DFT results

With PBE0-D3(BJ)/SMD//B3LYP-D4 with 12 explicit outer waters, we obtain for the aqueous equilibrium [ZnF2(H2O)4] + F⁻ ⇌ [ZnF3(H2O)2]⁻ + 2 H2O (remark: the same calculation in ωB97M-V/SMD missed its lab check; the method's mean absolute error on like measurements is 2.2 log units) a log10 K_assoc at T = 25 °C of 0.0.
Calculations on the ligand exchange [Ni(H2O)6]²⁺ + C6H8N3O2⁻ ⇄ [Ni(C6H8N3O2)(H2O)3]⁺ + 3 H2O in aqueous medium (ligand, in any protonation state: L-histidinate) with ωB97M-V/C-PCM//B3LYP-D4 with no outer waters (remark: the same calculation in ωB97M-V/SMD missed its lab check) yield a log10 K_assoc at T = 25 °C of 27.0.
With ωB97M-V/C-PCM//B3LYP-D4 with no outer waters, we obtain for CH4N2O binding to [Co(H2O)6]²⁺ in water (giving [Co(CH4N2O)(H2O)5]²⁺ + H2O) (ligand, in any protonation state: urea) (remark: the same calculation in ωB97M-V/SMD missed its lab check) a log10 K_assoc at T = 25 °C of 1.8.
Calculations on the reaction [Fe(C3H4N2)(H2O)5]³⁺ + C3H4N2 ⇌ [Fe(C3H4N2)2(H2O)4]³⁺ + H2O in aqueous solution (ligand, in any protonation state: imidazole) with ωB97M-V/C-PCM//B3LYP-D4 with no outer waters (remark: the same calculation in ωB97M-V/SMD missed its lab check) yield a log10 K_assoc at T = 25 °C of 9.1.